Simulation summary

Ti4BN3 in Pm-3m
functional: SCAN
calculated E_gap: 0.00 eV

MgCd2Zn2S5 in Imm2
functional: WC
calculated E_gap: 1.75 eV

CsAuCdSe2 in #67
functional: DD-r2SCANH
calculated E_gap: 3.35 eV

ScHfIr2 in #12
functional: PBEsol
calculated E_gap: 0.00 eV

Cu3TaSe2STe in #8
functional: optB88-vdW
calculated E_gap: 1.40 eV

TiRuTe in #216
functional: HSE12
calculated E_gap: 1.94 eV

FeCo3S4 in #121
functional: PBEsol+DMFT
calculated E_gap: 0.00 eV

ZrIrBi in #216
functional: LDA
calculated E_gap: 0.64 eV